Q: What does r2SCAN give for Ba24InSb7(BO3)8 in P-3m1?
A: The energy of formation is -2.49 eV per atom.

Task: estimate the r2SCAN+rVV10 result for TlVSiO5 in P3121.
Answer: energy of formation -2.41 eV per atom